DFT results

compound & space group & theory & bulk elastic modulus [GPa] \\
\hline
rhombohedral Sc$_{6}$InN$_{7}$ & R$\bar{3}$m & PET-OMat-S (machine-learned potential) & 191 \\